When Mg<sub>4</sub>Ta<sub>2</sub>Pd<sub>3</sub>Ir<sub>3</sub> (P4/mmm) is calculated with rev-vdW-DF2, the calculated band gap is 0.00 eV. We ran PBEsol on Ta<sub>2</sub>Ir (I4/mmm) (remark: without LO-TO splitting) and found that its highest zone-center phonon frequency is 171 cm⁻¹. When Na<sub>2</sub>ThP<sub>2</sub> (P-3m1) is calculated with HSE06, the lattice constant a is 4.366 Å, the lattice constant c is 7.401 Å, the density is 4.621 g/cm³ and the mean distance to the nearest neighbour is 2.851 Å. When As<sub>2</sub>SSe<sub>2</sub> (R-3m) (under an applied pressure of 2 GPa) is calculated with r²SCAN+D3(BJ), the calculated smallest direct gap is 0.437 eV. We ran PBEsol on ScMn2Al5 (I4/mmm) and found that its density of states within about 0.4 eV of the Fermi level is 0.444 states/eV per atom, its largest spin moment on one atom is 2.201 μB, its magnetocrystalline anisotropy (positive for an easy axis) is 0.092 meV/atom, its magnetocrystalline anisotropy per volume (positive for an easy axis) is 0.989 MJ/m³ and its orbital moment of the most magnetic element is 0.022 μB. We ran rMGGAC on Rb2CdGeO4 (I-4) and found that its calculated band gap is 3.32 eV. We ran MS-B86bl on Nb2Ti3V4 (P-3m1) (+2% biaxial strain in the (0001) plane, other dimensions held) and found that its density of states within about 0.2 eV of the Fermi level is 1.214 states/eV per atom. When FeAlPb (I4mm) is calculated with MS1, the density of states within about 0.2 eV of the Fermi level is 0.933 states/eV per atom, the mean Fermi velocity is 2.853 10⁵ m/s, the spin polarisation near the Fermi level is -63.25 % and the largest spin moment on one atom is 2.391 μB. When Fe<sub>2</sub>PtNi<sub>9</sub> (Cmmm) is calculated with PBEsol, the net magnetic moment is 0.95 μB per atom. When Ga<sub>2</sub>Al<sub>2</sub>NSb<sub>3</sub> (P3m1) is calculated with HSE06 (remark: doubtful: it includes the strain energy of another functional's geometry), the formation energy is 0.01 eV per atom. When Ti4CoCu (P4/mmm) (+1% biaxial strain in the (110) plane) is calculated with PBEsol+DMFT, the calculated band gap is 0.00 eV. When Y3PtCd2 (P-3m1) is calculated with LAK, the calculated band gap is 0.00 eV. We ran sX-LDA on ScSi2 (P6/mmm) and found that its calculated band gap is 0.00 eV. We ran LDA on Fe4ZnGa (C2/m) (spins 120° spiral) and found that its net magnetic moment is 0.00 μB per atom. We ran HSE06 on zircon-type HfSiO<sub>4</sub> (-1% strain applied along the [001] axis) (remark: doubtful: two programs disagree under PBEsol) and found that its hole mass (harmonic mean over directions) is 2.134 m_e. We ran r²SCAN on γ-MoC (P-6m2) and found that its volume is 10.3 Å³ per atom. We ran mBEEF on chalcopyrite AgGaS<sub>2</sub> (I-42d) ((100) biaxial strain, ε = +3.6%) and found that its hole mass (harmonic mean over directions) is 0.658 m_e, its median energy of the optical transitions is 6.043 eV, its energy relative to the unstrained cell is 14.75 meV/atom and its mean in-plane stress, positive in tension is 2.377 GPa. We ran PBEsol on Zn3STe2 (Imm2) and found that its shear modulus (Hill average) is 26.99 GPa, its Young's modulus (Hill average) is 70.03 GPa, its Poisson's ratio (Hill average) is 0.297, its longitudinal speed of sound in a polycrystal is 4.161 km/s and its transverse speed of sound in a polycrystal is 2.235 km/s. We ran SCAN on WRu (P4/nmm) and found that its density of states within about 0.2 eV of the Fermi level is 1.001 states/eV per atom and its mean Fermi velocity is 4.397 10⁵ m/s. When Ti<sub>5</sub>WV<sub>4</sub> (P4/mmm) (under an applied pressure of 4 GPa) is calculated with PBEsol, the volume is 14.5 Å³ per atom. When LiSr<sub>2</sub>CuO<sub>4</sub> (P4/mmm) is calculated with HSE06, the calculated band gap is 1.73 eV. We ran LDA on Li4FeAs2 (Immm) and found that its magnetocrystalline anisotropy per volume (positive for an easy axis) is 2.185 MJ/m³, its orbital moment of the most magnetic element is 0.206 μB, its Poisson's ratio (Hill average) is 0.341, its longitudinal speed of sound in a polycrystal is 2.925 km/s, its transverse speed of sound in a polycrystal is 1.435 km/s and its elastic Debye temperature is 174.6 K. We ran HSE06 on WInO<sub>4</sub> (Cmmm) (remark: doubtful: the k-mesh, or the interpolation on it, may be too coarse) and found that its density of states within about 0.2 eV of the Fermi level is 0.057 states/eV per atom. We ran GAM on HfNi6Ge6 (P6/mmm) (+0.75% biaxial strain in the (0001) plane) and found that its density of states within about 0.4 eV of the Fermi level is 0.583 states/eV per atom, its energy relative to the unstrained cell is 1.419 meV/atom and its mean in-plane stress, positive in tension is 2.569 GPa.